{"formula": "NiCeBaS3", "sg": "Cmcm", "xc": "r²SCAN", "E_f [eV per atom]": -1.9}
{"formula": "AuLaSrS3", "sg": "Cmcm", "xc": "r²SCAN", "E_f [eV per atom]": -1.8}
{"formula": "InZnNaCl4", "sg": "P21/m", "xc": "r2SCAN+rVV10", "E_f [eV per atom]": -1.5}
{"formula": "RhPd2Te4", "sg": "C2/m", "xc": "r²SCAN", "E_f [eV per atom]": -0.4}
{"formula": "CoLa2RaS5", "sg": "I4/mcm", "xc": "r²SCAN", "E_f [eV per atom]": -2.1}
{"formula": "Ba2SbSe3", "sg": "Immm", "xc": "r2SCAN+rVV10", "E_f [eV per atom]": -1.6}
{"formula": "Au4Ca2Ba3", "sg": "C2/m", "xc": "r²SCAN", "E_f [eV per atom]": -0.7}
{"formula": "RaCs6Cl8", "sg": "Fm-3m", "xc": "r2SCAN+rVV10", "E_f [eV per atom]": -2.4}
{"formula": "Al4Au2Sr3", "sg": "C2/m", "xc": "r²SCAN", "E_f [eV per atom]": -0.5}
{"formula": "PtIr3La2As4", "sg": "P-4m2", "xc": "r²SCAN", "E_f [eV per atom]": -0.9}
{"formula": "TiPuF6", "sg": "P-1", "xc": "r2SCAN+U", "E_f [eV per atom]": -3.9}
{"formula": "HfLiKTe3", "sg": "P21/m", "xc": "r2SCAN+rVV10", "E_f [eV per atom]": -1.1}